We ran DFT (r2SCAN) on Zr segregated at the Σ5 (310)[001] symmetric tilt grain boundary in fcc Rh (A = 0.91 nm² per solute) (remark: not checked against measurements) and found that its segregation energy to the free surface, referenced to a substitutional solute in bulk Rh, without solute migration to another surface site after cleavage (negative favours segregation) is -0.39 eV.

When Co at the coincidence interface of Rh(111) with TiN(001) (one solute atom per 1.00 nm², matched at 16:11 surface cells, rotated by 4.3°, TiN strained by 2.4% and -0.8%) is calculated with DFT (r2SCAN) (remark: not checked against measurements; an idealized interface, with no sites tried inside the TiN; the host has moments that may be an artifact), the free-surface segregation energy of a solute from a substitutional site in bulk Rh to the Rh fracture surface (negative if bound) is -0.24 eV.

We ran DFT (r2SCAN) on Ti solute at the Rh(111)∥bcc-Ta(110) CSL interface (1 solute per 0.75 nm², 6:5 surface unit cell match, twist angle 19.5°, Ta strain -0.4% and -2.4%) (remark: not checked against measurements; an idealized interface, with no sites tried inside the Ta; the host has moments that may be an artifact; the conductor would break within itself first) and found that its free-surface segregation energy of a solute from a substitutional site in bulk Rh to the Rh fracture surface (negative if bound) is -0.42 eV.